Within HSE, Ba3Pd3Zn3GaSi2 in Cm is found to have a formation energy of -0.56 eV/atom.

Ti2PtCuAl2 in P-6m2 was studied in r2SCAN+SOC, where its DOS within ~0.2 eV of E_F equals 0.811 states/eV per atom.